Computed values

GGA-PBEsol run on wurtzite gallium nitride (No. 186), (101̄0) face, film thickness 11.0 Å finished: mean distance to the closest neighbouring atom = 1.892 angstrom, film thickness measured between the outermost atomic centers = 9.148 angstrom, shortest interatomic contact = 1.812 angstrom
PBE+D3(BJ) run on rhombohedral triniobium octabromide (No. 166), freestanding sheet, number of layers: 1 finished: mean distance to the closest neighbouring atom = 2.625 angstrom, distance between the outermost atomic planes = 3.748 angstrom, lattice parameter a = 7.063 angstrom
rVV10 run on monoclinic PtZrSb₂Br₂ (No. 6), freestanding sheet, number of layers: 1 (remark: doubtful: the cells may differ in a second way, such as a distortion that only some of them made, so their differences needn't come from the stated change) finished: mean distance to the closest neighbouring atom = 2.719 angstrom, distance between the outermost atomic planes = 4.920 angstrom, lattice parameter a = 3.591 angstrom, b-axis length = 6.156 angstrom
r2SCAN+D3(BJ) run on monoclinic TiHfSe₂Te₂ (No. 6), freestanding sheet, number of layers: 1 finished: mean distance to the closest neighbouring atom = 2.656 angstrom, distance between the outermost atomic planes = 3.307 angstrom, lattice parameter a = 3.760 angstrom, b-axis length = 6.507 angstrom
GGA-PBE run on NbWCr2N2 (P4/nmm), (100) surface, 9.0 Å film (remark: doubtful) finished: mean distance to the closest neighbouring atom = 2.012 angstrom, film thickness measured between the outermost atomic centers = 7.996 angstrom, shortest interatomic contact = 1.860 angstrom
r2SCAN+D3(BJ) run on monoclinic Sn₃GeSe₈ (No. 10), freestanding sheet, number of layers: 1 finished: mean distance to the closest neighbouring atom = 2.646 angstrom, distance between the outermost atomic planes = 3.223 angstrom, lattice parameter a = 3.768 angstrom, b-axis length = 13.04 angstrom
GGA-PBE run on orthorhombic nickel monosilicide (No. 59), (0 1 0) face, film thickness 9.9 Å finished: mean distance to the closest neighbouring atom = 2.328 angstrom, film thickness measured between the outermost atomic centers = 8.205 angstrom, shortest interatomic contact = 2.287 angstrom
GGA-PBEsol run on Fe (Fm-3m), (111) surface, 7.9 Å film (remark: doubtful) finished: mean distance to the closest neighbouring atom = 2.335 angstrom, film thickness measured between the outermost atomic centers = 5.772 angstrom, shortest interatomic contact = 2.335 angstrom
GGA-PBE run on MgZnO2 (Pmmn), (100) surface, 4.6 Å film finished: mean distance to the closest neighbouring atom = 2.086 angstrom, film thickness measured between the outermost atomic centers = 2.995 angstrom, shortest interatomic contact = 2.039 angstrom
GGA-PBEsol run on Al4P2AsSb (R3m), (11-20) surface, 8.0 Å film finished: mean distance to the closest neighbouring atom = 2.394 angstrom, film thickness measured between the outermost atomic centers = 7.324 angstrom, shortest interatomic contact = 2.329 angstrom
GGA-PBEsol run on trigonal Zr₂HfN₃ (No. 164), (101̄0) face, film thickness 5.5 Å finished: mean distance to the closest neighbouring atom = 2.073 angstrom, film thickness measured between the outermost atomic centers = 4.228 angstrom, shortest interatomic contact = 2.022 angstrom
GGA-PBE run on tetragonal CdTi₂ (No. 139), (1 1 0) face, film thickness 10.1 Å finished: mean distance to the closest neighbouring atom = 2.813 angstrom, film thickness measured between the outermost atomic centers = 8.453 angstrom, shortest interatomic contact = 2.743 angstrom
GGA-PBE run on CaAg (Cmcm), (010) surface, 17.1 Å film finished: mean distance to the closest neighbouring atom = 3.028 angstrom, film thickness measured between the outermost atomic centers = 14.51 angstrom, shortest interatomic contact = 2.872 angstrom
GGA-PBE run on InSb (Pmmn), (010) surface, 6.0 Å film finished: mean distance to the closest neighbouring atom = 3.109 angstrom, film thickness measured between the outermost atomic centers = 3.643 angstrom, shortest interatomic contact = 3.109 angstrom
GGA-PBEsol run on Al3AsSb2 (P3m1), (11-20) surface, 10.6 Å film finished: mean distance to the closest neighbouring atom = 2.551 angstrom, film thickness measured between the outermost atomic centers = 9.284 angstrom, shortest interatomic contact = 2.427 angstrom
GGA-PBEsol run on PtPdSe2S2 (P21/c), (001) surface, 11.2 Å film finished: mean distance to the closest neighbouring atom = 2.280 angstrom, film thickness measured between the outermost atomic centers = 9.509 angstrom, shortest interatomic contact = 2.098 angstrom